Q: What does DFT-r2SCAN give for a carbon atom occupying a nitrogen lattice site (site 4 of 4) in α-Si3N4 (space group P31c, #159) (1 in 16)?
A: The largest atomic spin magnetic moment is 0.390 μ_B.